Simulation summary

Mg2Nb2O7 (space group C2/m), (010) surface, 13.1 Å film
functional: PBEsol
computed bandgap: 3.58 eV

yttrium scandium aluminum nitride YSc<sub>3</sub>Al<sub>2</sub>N<sub>6</sub> (space group C2/m), neutral vacant nitrogen site (VN) (next to 1 Al, 3 Sc and 2 Y), 36-atom cell
functional: r2SCAN
mean outward NN displacement Δr around the defect: 0.053 Å
maximum change in position of a host atom: 0.119 Å